DFT results

formula	symmetry	case	method	remark	emission width at 0 K (electron capture at charge +1) [eV]	emission width at 0 K (hole capture at charge 0) [eV]
diamond cubic Si	Fd-3m	Sb on Si's site next to interstitial Si, net spin 0 μB at charge +1 and 1 μB at charge 0, in a metastable form at charge +1 and 0	DD-r2SCAN	such values missed their lab check	0.08	0.09